Computed values

| formula | case | theory | shortest centre–ligand V–O bond distance [Å] | longest V(center)–O(ligand) distance [Å] | minimum O-V-O angle [deg] | largest O–V–O bond angle [deg] |
|---|---|---|---|---|---|---|
| gaseous VO(OMe)3⁺ | doublet, cation of: trimethoxooxovanadium | ωB97X-D3(BJ) | 1.543 | 1.990 | 105 | 115 |
| gaseous V(OMe)3 | name: trimethoxovanadium | ωB97X-D3(BJ) | 1.767 | 1.806 | 115 | 130 |